We ran GGA-PBE on Na₆Cl₅I in Cmmm and found that its me* is 0.37 m₀. When ordered HfS₀.₅Se₁.₅ in P3̄m1 (ordering with P3̄m1 symmetry, 25% of pairs unlike) is calculated with LDA (remark: doubtful: the gap is so narrow that the bands may be inverted), the me* is 0.41 m₀. When YSc₃Ni₄Sb₄ in P4̄3m (under 12 GPa) is calculated with GGA-PBEsol, the me* is 0.74 m₀. When RbNiP₃O₉ in R3 is calculated with optB86b-vdW+U (remark: doubtful), the me* is 6.96 m₀. When an ultrathin sheet of GeSe (in-plane uniaxial ε = -0.8%, ⊥ shortest lattice translation) is calculated with LAK, the me* is 0.33 m₀. When PbTiO₂Se in P4mm is calculated with mBJ (remark: doubtful), the me* is 1.03 m₀. We ran BLYP on NaScHf₂O₆ in I4̄2m (remark: doubtful) and found that its me* is 1.91 m₀. We ran GGA-PBE on Ce₂ZrO₆ in Immm (+1% biaxial strain parallel to (100)) (remark: doubtful) and found that its me* is 5.19 m₀.